DFT results

DFT-r2SCAN gives the bcc W(001)/W(001) interface with 3.3 × 10¹⁴ O atoms/cm² between the two sides (listed from the bottom up, close-packed rows parallel) (remark: this method missed its lab check; an idealized interface; it has moments that may be an artifact) a minimum work of separation of 6.53 J m-2.